Simulation summary

Formula & System & Theory & Remark & Isotropic ⁶⁹Ga hyperfine coupling a [MHz] & Axial ⁶⁹Ga hyperfine coupling b (A∥ = a + 2b) [MHz] \\
\hline
hexagonal gallium(III) nitride & interstitial Mo, charge +1, spin 1/2, about C3v symmetry, nucleus: Ga with 4 N at 1.82 to 2.20 Å and 1 Mo at 2.30 Å, 2.3 Å from the atom with the most spin, mean of 3 alike & DD-PBE0 on HSE06 geometries & the isotropic part lacks core polarization & -64.3 & 2.00 \\
monoclinic gallium(III) oxide & Ga monovacancy, charge +1, spin 1, on the Ga site with 4 O at a mean 1.84 Å, about C1 symmetry, nucleus: Ga with 6 O at 1.91 to 2.17 Å, 8.55 Å from the atom with the most spin & DD-PBE0 on HSE06 geometries & a lower, rearranged state exists; the state is in doubt; the isotropic part lacks core polarization & -10.6 & 0.66 \\